Computed values

[r2SCAN+rVV10] GaPSeS3 (#14): ΔE_f = -0.5 eV atom⁻¹
[r2SCAN] Ca2ZnAl2Si (P-6m2): ΔE_f = -0.3 eV atom⁻¹
[r2SCAN] BePdAs (#129): ΔE_f = -0.2 eV atom⁻¹
[r2SCAN] AlTi2 (#139): ΔE_f = -0.3 eV atom⁻¹
[rev-vdW-DF2] CaBi2Br2 (R-3m): ΔE_f = -1.2 eV atom⁻¹
[r2SCAN+rVV10] LiBF4 (#63): ΔE_f = -3.2 eV atom⁻¹ [experiment: LiBF4 (orthorhombic): formation enthalpy -1876 kJ/mol (298.15 K)]
[r2SCAN+D4] AlAuS2 (#72): ΔE_f = -0.8 eV atom⁻¹
[r2SCAN] HgPbP2Se6 (#2): ΔE_f = -0.3 eV atom⁻¹
[r2SCAN] Ba5Tl5Pb (P-6m2): ΔE_f = -0.5 eV atom⁻¹
[r2SCAN+rVV10] GaBa2GeN (#11): ΔE_f = -0.8 eV atom⁻¹
[r2SCAN+rVV10] In5MoSe2 (#164): ΔE_f = -0.3 eV atom⁻¹
[r2SCAN] TaScCa2O6 (#14): ΔE_f = -3.5 eV atom⁻¹